Calculated properties

At the r²SCAN level, BP (F-43m) with C on 6.25% of the B sites (2.7×10²¹ cm⁻³) (periodic array of neutral dopants, at the undoped r2SCAN lattice, no spin-orbit coupling) (remark: the same calculation in HSE06 missed its lab check) shows a m*e,opt of 0.456 mₑ and a Drude plasma frequency of 2.84 eV. According to LAK on r²SCAN+rVV10 geometries, HfS2 (P-3m1) with Br on 5.56% of the S sites (1.7×10²¹ cm⁻³) (bulk layered crystal, periodic array of neutral dopants, at the undoped r2SCAN+rVV10 lattice, no spin-orbit coupling) (remark: the same calculation in HSE06 missed its lab check) has a m*e,opt of 0.791 mₑ and a Drude plasma frequency of 1.70 eV. According to TASK on r²SCAN geometries, InSb (F-43m) with S on 6.25% of the Sb sites (9.0×10²⁰ cm⁻³) (periodic array of neutral dopants, at the undoped r2SCAN+rVV10 lattice, no spin-orbit coupling) (remark: the same calculation in HSE06 missed its lab check; the mass is rough, as the band is strongly mixed; the sampled k-points may miss some valleys) has a m*e,opt of 0.235 mₑ and a Drude plasma frequency of 2.30 eV. According to HSE06 on r²SCAN+rVV10 geometries, HfS2 in space group P-3m1 doped to 6.2×10²⁰ cm⁻³ with Cl on the S sublattice (2.08% of sites) (neutral dopants periodically arranged in the layered bulk, cell fixed to the undoped r2SCAN+rVV10 one, spin-orbit interaction omitted) (remark: this method missed its lab check) has a m*e,opt of 0.674 mₑ and a Drude plasma frequency of 1.13 eV.